Simulation summary

Compound; System; Functional; Remark; Result
amorphous Al2O3 with 7.2 OH per nm²; "reaction [C4H12NSi]* + Ru(tmm)(CO)3 → [C4H12NSi]Ru(tmm)(CO)2* + CO (Ru(tmm)(CO)3 = tricarbonyl(trimethylenemethane)ruthenium) at a full inhibitor layer of bis(dimethylamino)dimethylsilane (bound by SiMe2(NMe2)2 + H* → SiC4H12N* + C2H7N; 1.8 per nm²), 1.11 nm² cell"; ωB97M-V//r²SCAN+rVV10; "not checked against measurements; one patch of a glass that a learned potential made; the slab has a lower form"; "reaction energy before product desorption, relative to the separated reactants 0.61 eV; ΔE_rxn (separated reactants → separated products) 0.61 eV"
polar orthorhombic (Pca21) HfO2 with Mg on 3.12% of the cation sites and compensating vacancies on 1.56% of the O sites; (111) film, +2% biaxial strain, one Hf31MgO63 SQS; r²SCAN+rVV10; -; "cell volume divided by the number of cation sites 33.88 Å^3; mean polar displacement of the anions from their fluorite sites 0.252 angstrom; mean in-plane stress (tensile positive) 7.0 GPa"